Calculations on the elementary step CHCC* + * → CH* + C2* on Mo(321) with RPBE//rev-vdW-DF2 yield an activation energy (E_a) relative to the adsorbed reactant state of 0.95 eV.

With HSE06 on r2SCAN+rVV10 geometries, we obtain for tin substituting for aluminum at the 180-degree domain wall on (11-20) in wurtzite AlN ((11-20) armchair IDB, defect in the +1 charge state, 107 Å² of wall per defect, wall constrained to stay flat while moving) (remark: not checked against measurements; uncorrected for its images' field, which can attract the wall) a domain-wall step barrier through the defect, easier direction of 1.905 eV, a harder-direction activation barrier for a domain-wall step across the defect of 1.905 eV, a ΔE_barrier for the DW to pass the defect, overall, easier direction of 2.130 eV and an overall energy barrier for the domain wall to pass the defect, harder direction of 2.130 eV.

Calculations on NiAs-type CuSn with TASK (remark: not checked against measurements) yield a ballistic conductance per unit area across the (0001) plane of 0.806 ×10¹⁵ S/m², a ballistic conductance per unit area across the (10-10) plane of 0.839 ×10¹⁵ S/m², a ballistic conductance per unit area across the (11-20) plane of 0.841 ×10¹⁵ S/m², a ballistic conductance per unit area across the (10-11) plane of 0.813 ×10¹⁵ S/m² and an average Sharvin conductance per unit area over all plane orientations of 0.813 ×10¹⁵ S/m².

With rev-vdW-DF2, we obtain for Sb on In's site beside a vacancy of Se in free-standing monolayer InSe a most stable charge state for E_F at midgap of 0.00 e.

Calculations on a freestanding [001]-oriented nanowire, 1.28 nm in diameter, of WSi2 (I4/mmm) (75-atom W25Si50 repeat unit) with r2SCAN yield an average bond length change upon relaxation from the ideal cut of -0.9 % and a largest center-to-center distance between atoms across the nanowire of 12.7 Å.

With RPBE on rescaled PBEsol geometries, we obtain for the crystal surface cut parallel to the (7 -1 1) plane of Cu (Fm-3m) (vicinal to (100), no surface reconstruction) (remark: not checked against measurements) a work function Φ of 4.3 eV.

Calculations on gaseous Ru(CO)4(N2) (name: tetracarbonyl(dinitrogen)ruthenium) with ωB97X-D3(BJ) yield a Hirshfeld charge on Ru of 0.20 e, a least positive Hirshfeld partial charge among the CO ligands of -0.09 e, a most positive carbonyl ligand charge (Hirshfeld) of -0.02 e and a Hirshfeld charge on the dinitrogen ligand of 0.08 e.

Calculations on w-Al0.75Sc0.25N:Ga with Ga at 16.7% of cation sites (single-domain (0001) epitaxial film, -3% biaxial strain, alloy modeled by one Al28Sc12Ga8N48 SQS) with r2SCAN+rVV10 (remark: not checked against measurements) yield an elastic constant C11 of 358 GPa, an elastic constant C12 of 175 GPa, an elastic constant C13 of 135 GPa, an elastic constant C33 of 338 GPa and an elastic constant C44 of 80 GPa.